orthorhombic MnLa2C4 (Ibam, No. 72)
functional: r2SCAN meta-GGA
Mn quadrupolar coupling constant C_Q (absolute value): 35.8 MHz
Mn NQR frequency ν_NQR (highest line): 10.5 MHz

tetragonal Ga2Ir4MnMg (P4/mmm, No. 123)
functional: r2SCAN meta-GGA
atomic volume: 13.9 Å³/atom

cubic NbFeCaSrO6 (F-43m, No. 216)
functional: r2SCAN+U
atomic volume: 12.4 Å³/atom

tetragonal ZnRhTi4 (P4/mmm, No. 123)
functional: r2SCAN meta-GGA
closest Ti–Rh contact distance: 2.68 Å
closest Ti–Zn contact distance: 2.74 Å

Na2NpGeO6 (P42/m)
functional: r2SCAN meta-GGA
atomic volume: 13.8 Å³/atom

tetragonal Ti4LaSr2NaO12 (P-42m, No. 111)
functional: r2SCAN shifted to the HSE06 gap
direct absorption edge (α = 1 μm⁻¹): 3.80 eV
theoretical absorption threshold measured from the band-gap energy: 0.41 eV
direct absorption edge (α = 10 μm⁻¹): 4.07 eV
coefficient of direct absorption for 589 nm light: 0.00 per μm
ideal solar conversion efficiency of a 0.5 micron thick PV cell without phonon-assisted absorption: 0.4 %

Ba4AgTe3 (Pmmm)
functional: r2SCAN+rVV10
L*: 56
CIELAB a*: -6
CIELAB yellow-blue coordinate b*: -11
chroma in the CIE L*a*b* colour space: 12

Cs2AuI4 (P4/mmm)
functional: r2SCAN+rVV10 shifted to the HSE06 gap
n(0): 2.58
electronic dielectric constant: 6.64
refractive index at 589 nm: 2.00
optical birefringence (λ → ∞): 1.163
optical birefringence at 589 nm: 0.322
direct absorption edge (α = 1 μm⁻¹): 1.04 eV

rhombohedral Pu2H4Se (R-3m, No. 166)
functional: r2SCAN meta-GGA
closest Pu–H contact distance: 2.24 Å
closest H–Se contact distance: 2.99 Å

monoclinic C7H8BrNO2 (P21/c, No. 14)
functional: r2SCAN+rVV10
mean C Bader volume: 9.9 Å3
mean H Bader volume: 4.4 Å3
mean O Bader volume: 16.6 Å3
mean N Bader volume: 12.9 Å3
mean Br Bader volume: 39.8 Å3

tetragonal Ir4GdB4 (P42/n, No. 86)
functional: r2SCAN meta-GGA
heat of formation: -0.62 eV per atom

Ca4LaY3Se8 (R-3m)
functional: r2SCAN+rVV10
imaginary dielectric function ε_2 (interband only) at 0.5 eV: 0.85
imaginary dielectric function ε_2 (interband only) at 0.75 eV: 1.0
imaginary dielectric function ε_2 (interband only) at 1 eV: 7.7
imaginary dielectric function ε_2 (interband only) at 1.25 eV: 2.8
imaginary dielectric function ε_2 (interband only) at 1.5 eV: 1.4
imaginary dielectric function ε_2 (interband only) at 2 eV: 1.6

rhombohedral Pd6LaCa8 (R-3, No. 148)
functional: r2SCAN meta-GGA
product of resistivity and electron mean free path along the least favourable axis: 40.1 ×10⁻¹⁶ Ω m²

tetragonal Na3O3N (I4cm, No. 108)
functional: r2SCAN meta-GGA
energy above the convex hull: 30 meV per atom
energy of cohesion: 3.47 eV per atom
calculated density: 2.40 g/cm^3
observed: Na3O3N (anti-perovskite type, Pm-3m): density 2.2 g/cm³ (measured density)

monoclinic C6H6OS4 (Cc, No. 9)
functional: r2SCAN+rVV10
mean C Bader volume: 9.1 Å3
mean H Bader volume: 6.1 Å3
mean O Bader volume: 17.8 Å3
mean S Bader volume: 25.8 Å3

orthorhombic TiCoCs2S4 (Fddd, No. 70)
functional: r2SCAN+rVV10
5p orbital population per Cs atom (occupied states): 6.0
mean energy of the filled cesium 5p states measured from the valence band edge: -7.66 eV
3d orbital population per Co atom (occupied states): 7.4
mean energy of the filled cobalt 3d states measured from the valence band edge: -2.42 eV
3d orbital population per Ti atom (occupied states): 2.8
3p orbital population per S atom (occupied states): 4.9